First-principles data

* amorphous SiO2 surface carrying 4.1 × 10¹⁴ OH/cm², band of the bend of CH bonded to two C (mixed with the C-C stretch of CH bonded to two C; the highest in wavenumber of 6 such; one mode per cell) at the reacting site after the step O-H* + SiPh(OMe)3 → O-SiPh(OMe)2* + MeOH, 1.5 nm² per periodic cell: r²SCAN+rVV10 (remark: one small patch, and a learned potential made the glass; the product may have lower forms) relative weight of the specified vibration in the band 71 %
* clean Si(001)-2×1, band of the twist of SiH2 bonded to two Si (mixed with the wag of SiH2 bonded to two Si; one mode per cell) at the reacting site after the step Si2H6(g) → Si2H5* + H* (at the two atoms of one dimer (bare Si and bare Si)), 2.4 nm² cell: r²SCAN+rVV10 (remark: the product may have lower forms) relative weight of the specified vibration in the band 40 %